DFT results

With revPBE, we obtain for anatase hafnium oxide (remark: doubtful: it includes the strain energy of another functional's geometry) an energy difference ΔE with respect to the P21/c phase of -25.79 meV/atom.